PBEsol run on LiNbO3-type ZnSnO3 (R3c) finished: bulk modulus = 186 GPa